Simulation summary

r2SCAN+rVV10 gives a surface O atom (bonded to 2 Hf, and to C of the adsorbate; 0.9 Å below the adsorbate-free surface's top heavy atom) beside intact adsorbed CH2 on OH-terminated m-HfO2(-111) (terminal OH: 2.3 nm⁻², bridging OH: 2.3 nm⁻²) (coverage 0.76 per nm²) (remark: at best metastable, as a reacted form is lower; a bond of the surface opens) an O-Hf bond length (min) of 2.13 Å, a longest O-Hf bond distance of 2.20 Å and an O–C(ads) bond length of 1.48 Å.